Simulation summary

Within HISS, an interstitial Pt atom in wurtzite gallium nitride (total spin moment of 0 μB in the +2 charge state and 1 μB in the +1 charge state) is found to have a generalised configuration coordinate offset ΔQ between the +2 and +1 charge states of 6.68 amu^½ Å and a ΔR_max between charge states +2 and +1 of 0.36 Å.
Within DD-r2SCAN, an oxygen divacancy in monoclinic IGZO (InGaZnO4) (P2/m) (ordered-cation model, O site with local environment Ga×2, Zn×2, mean 1.99 Å, and O site with local environment Ga×2, Zn×2, mean 1.99 Å, N↑ − N↓ equivalent to 1 μB at q = +1 and 0 μB at q = 0, q = +1 not in its lowest-energy configuration but a metastable one) (remark: one charge is never the lowest (negative U)) is found to have a generalised configuration coordinate offset ΔQ between the +1 and 0 charge states of 6.35 amu^½ Å and a ΔR_max between charge states +1 and 0 of 0.28 Å.
The Te–vacancy pair in diamond cubic silicon (Fd-3m) (total spin moment of 1 μB in the -1 charge state and 0 μB in the -2 charge state) was studied in HISS (remark: it has rearranged away from the named sites), where its generalised configuration coordinate offset ΔQ between the -1 and -2 charge states equals 10.09 amu^½ Å and its ΔR_max between charge states -1 and -2 equals 0.83 Å.
A F-on-O substitution in low quartz (silica) (total spin moment of 0 μB in the +1 charge state and 1 μB in the 0 charge state) was studied in r2SCAN (remark: one charge is never the lowest (negative U)), where its generalised configuration coordinate offset ΔQ between the +1 and 0 charge states equals 6.20 amu^½ Å and its ΔR_max between charge states +1 and 0 equals 0.93 Å.
Within HSE06, oxygen vacancy near the HfO2/Si(001) interface (in a-HfO2 at a distance of 0.3 Å from interface 1, where the upper Si(001) surface meets HfO2, position coordinated to 1 Hf and 2 Si) (remark: one site in one model; one charge is only metastable; the defect moves or rebonds away from this site; a nearby site is lower; a lower structure may be missing; this method missed its lab check; includes rebonding) is found to have a mass-weighted structural difference between the equilibrium geometries in charge states +2 and 0 of 19.6 amu^½ Å.
A N-on-O substitution in baddeleyite-type hafnium oxide (on O bonded to 3 Hf at 2.08 Å on average, magnetization 1 μB per cell at charge +6 and 0 μB per cell at charge +5, not the lowest-energy form at charge +5) was studied in DD-r2SCAN (remark: it has rearranged away from the named sites; an unsure charge correction), where its generalised configuration coordinate offset ΔQ between the +6 and +5 charge states equals 3.64 amu^½ Å and its ΔR_max between charge states +6 and +5 equals 0.43 Å.
Within HSE06, Y on Hf's site near the interface of monoclinic HfO2(001) on amorphous SiO2 (0.9 Å from interface 2 on the m-HfO2 side, 7-fold O-coordinated site) (remark: one site in one model; this method missed its lab check; includes rebonding) is found to have a mass-weighted structural difference between the equilibrium geometries in charge states +1 and -1 of 11.1 amu^½ Å.
A Rh-on-Al substitution in α-alumina (total spin moment of 0 μB in the 0 charge state and 1 μB in the -1 charge state) was studied in HSE06, where its generalised configuration coordinate offset ΔQ between the 0 and -1 charge states equals 1.53 amu^½ Å and its ΔR_max between charge states 0 and -1 equals 0.19 Å.
Within r2SCAN, a Tc-on-Ga substitution in beta-gallium oxide (C2/m) (Ga site with O coordination number 6 and average bond distance 2.00 Å, supercell moment 3 μB for charge +1, 2 μB for charge 0) is found to have a generalised configuration coordinate offset ΔQ between the +1 and 0 charge states of 1.34 amu^½ Å and a ΔR_max between charge states +1 and 0 of 0.10 Å.
Within r2SCAN, a Ni-on-Si substitution in 4H-silicon carbide (hexagonal Si site, spin moment 1 μB in charge state +1 and 2 μB in charge state 0) is found to have a generalised configuration coordinate offset ΔQ between the +1 and 0 charge states of 0.80 amu^½ Å and a ΔR_max between charge states +1 and 0 of 0.07 Å.
A vacancy of O next to a vacancy of O in wurtzite ZnO (P63mc) (net spin 1 μB at charge +3 and 0 μB at charge +2) was studied in HISS (remark: one charge is never the lowest (negative U); the pair isn't bound at some charges), where its generalised configuration coordinate offset ΔQ between the +3 and +2 charge states equals 6.07 amu^½ Å and its ΔR_max between charge states +3 and +2 equals 0.45 Å.
Ge on Si's site next to a vacancy of N in beta-Si3N4 (P63/m) (on the N site with 3 Si neighbours at a mean 1.74 Å, net spin 0 μB at charge +1 and 1 μB at charge 0, in a metastable form at charge 0) was studied in DD-r2SCAN, where its generalised configuration coordinate offset ΔQ between the +1 and 0 charge states equals 2.00 amu^½ Å and its ΔR_max between charge states +1 and 0 equals 0.15 Å.
S on O's site in MgO (Fm-3m) (net spin 0 μB at charge +4 and 1 μB at charge +3) was studied in HSE06 (remark: one charge is never the lowest (negative U); an unsure charge correction), where its generalised configuration coordinate offset ΔQ between the +4 and +3 charge states equals 7.93 amu^½ Å and its ΔR_max between charge states +4 and +3 equals 1.03 Å.
A Ga-on-P substitution in zinc blende indium phosphide (F-43m) (total magnetic moment 0 μB for q = +4 and 1 μB for q = +3, metastable configuration at q = +3) was studied in r2SCAN (remark: it has rearranged away from the named sites; one charge is never the lowest (negative U)), where its generalised configuration coordinate offset ΔQ between the +4 and +3 charge states equals 5.38 amu^½ Å and its ΔR_max between charge states +4 and +3 equals 0.42 Å.
Within HSE06, H interstitial near the amorphous Al2O3/amorphous SiO2 interface (d = 0.3 Å from interface 2 into a-SiO2, bonding: 1 O (q = +1), 1 Al (q = -1)) (remark: one site in one model; this method missed its lab check; includes rebonding) is found to have a mass-weighted structural difference between the equilibrium geometries in charge states +1 and -1 of 14.3 amu^½ Å.
interstitial hydrogen near the interfaces of a HfO2/SiO2 bilayer dielectric on Si(110) (1.7 Å into the amorphous SiO2 from interface 4, the lower (110) face of Si against SiO2, bonded to 1 O at charge +1, bonded to 2 Hf at charge -1) was studied in HSE06 (remark: one site in one model; its depth differs with its charge; this method missed its lab check; includes rebonding), where its mass-weighted structural difference between the equilibrium geometries in charge states +1 and -1 equals 10.4 amu^½ Å.
A vacancy of Ge next to interstitial F in zinc-blende SiGe (F-43m) (an ordered alloy, net spin 0 μB at charge +1 and 1 μB at charge 0) was studied in HISS (remark: the same atoms are lower as another defect; one charge is never the lowest (negative U)), where its generalised configuration coordinate offset ΔQ between the +1 and 0 charge states equals 2.69 amu^½ Å and its ΔR_max between charge states +1 and 0 equals 0.23 Å.
The Sb–vacancy pair in diamond-cubic germanium (total spin moment of 1 μB in the -2 charge state and 0 μB in the -3 charge state) was studied in DD-r2SCAN (remark: less sure for a partly filled level; depends on the cell's size), where its generalised configuration coordinate offset ΔQ between the -2 and -3 charge states equals 1.51 amu^½ Å and its ΔR_max between charge states -2 and -3 equals 0.06 Å.
Within HSE06, an As vacancy near the interface of Al2O3 on cation-terminated In0.5Ga0.5As(001) (in In0.5Ga0.5As, 4.8 Å from Al2O3/In0.5Ga0.5As interface 2, lower cation-terminated In0.5Ga0.5As(001) face, site coordinated by 2 Ga and 2 In) (remark: one site in one model; one charge is only metastable; this method missed its lab check; includes rebonding) is found to have a mass-weighted structural difference between the equilibrium geometries in charge states +3 and +1 of 21.9 amu^½ Å.
Within HSE06, an interstitial H atom close to the interface between SiO2 and Si(001) (model no. 2) (d = 5.3 Å from interface 1 into a-SiO2, bonding: 1 O (q = +1), 1 Si (q = -1)) (remark: one site in one model; a metastable level; its depth differs with its charge; this method missed its lab check; includes rebonding) is found to have a mass-weighted structural difference between the equilibrium geometries in charge states 0 and -1 of 8.9 amu^½ Å.